Simulation summary

the reaction SiH3CH3* → SiH2CH3* + H* on Si-terminated tetragonal MoSi2(112) precovered with 4.0 N(CH3)2 per nm², 1.24 nm² cell / harmonic transition-state theory on rev-vdW-DF2 (remark: this method missed its lab check on clean surfaces' barriers; the barrier may be too high, as the path starts above the reactants' lowest state; the saddle has no imaginary mode on a rigid slab; the barrier may be too low, as DFT didn't follow the whole path) / log10 of the rate constant of the forward reaction in s⁻¹ at 200 °C 0.3 / log10 of the rate constant of the forward reaction in s⁻¹ at 300 °C 2.1 / log10 of the rate constant of the forward reaction in s⁻¹ at 400 °C 3.4 / log10 of the reverse rate coefficient in s⁻¹ per surface site at 300 °C, for unit coverages of the reacting species 0.9 / common logarithm of the reaction probability per surface collision from the gas phase at 300 °C, layer blocking not included -10.7
amorphous In-Ga-Zn oxide (In:Ga:Zn = 4:1:1), In atom (with a share of the trapped electrons; neighbours O at 2.05, 2.18 and 2.24 Å; nearest metal In at 2.69 Å; 2.12 Å from the defect) at an O vacancy holding one H (charge -1; as H on metal; the missing O was bonded to 4 In; nearest metals In at 1.8 Å, In at 2.1 Å, In at 2.5 Å, In at 2.5 Å and Ga at 3.4 Å) / DFT (r2SCAN) (remark: a learned potential made the glass; it may ionize in a larger cell; metals trap two of the electrons, and in HSE06 such forms are almost never as stable as charge +1) / additional s electron count in the atom's sphere compared with its defect-free value 0.23
the reaction Ni(EtCp)2* → Ni(cyclo[C(CHCH3)CHCHCHCH])(EtCp)* + H* on Ni/Si-terminated NiSi(010) (axes b < a < c) / harmonic transition-state theory on RPBE//rev-vdW-DF2 (remark: may include a sideways shift of the top layer, which this method favours) / log10 of the rate constant of the forward reaction in s⁻¹ at 200 °C 5.1 / log10 of the rate constant of the forward reaction in s⁻¹ at 300 °C 6.4 / log10 of the rate constant of the forward reaction in s⁻¹ at 400 °C 7.4 / base-10 logarithm of the reactive sticking coefficient at 300 °C -8.3
initially bare diamond(100), with symmetric dimers (2×1), after adsorbing 7.9 HF per nm², reaction HF(g) → HF(surface, split or whole), 1.01 nm^2 surface supercell / HSE06//r2SCAN+rVV10 (remark: r2SCAN+rVV10 missed its lab check on metals; r2SCAN+rVV10's magnetism here may be an artefact) / mean energy change of the reaction on going from zero to this coverage -3.15 eV / mean differential reaction energy over the coverage step from 4.0 per nm² to this coverage -3.10 eV
monoclinic HfO$_2$, Al-Al pair (AlHf–AlHf), spin state with total moment 1 μB for defect charge +1 and 0 μB for defect charge 0 / DD-r2SCAN (remark: the same atoms are lower as another defect; from an extrapolated curve; such values missed their lab check) / Franck–Condon relaxation energy in charge state +1 after a vertical transition from charge state 0 1.41 eV / Huang–Rhys factor S for relaxation in charge state +1 from the geometry of charge state 0 42
the gas-phase protolysis SiHClI2 + HI → SiHI3 + HCl / PW6B95-D3(BJ)//ωB97X-D3(BJ) / enthalpy of reaction at 298 K 11.3 kJ/mol
bare AlN(10-10), ordered monolayer of the thiol C12H23F3S (R-SH → RS* + H*, R = 12,12,12-trifluorododecyl, H* on a surface anion) / r2SCAN+rVV10 on rev-vdW-DF2 geometries (remark: this kind of calculation missed its lab check) / most favourable monolayer density in terms of energy per molecule (of 2.59, 3.24 and 4.32) 3.24 molecules/nm²
normal spinel Al$_2$MgO$_4$, Nb atom occupying an Al lattice site (NbAl) / DFT (r2SCAN) / Bader charge of the Nb atom in charge state +2 2.91 e / Bader charge of the Nb atom in charge state +1 2.48 e / Bader charge of the Nb atom in charge state 0 1.98 e / Bader charge of the Nb atom in charge state -1 1.44 e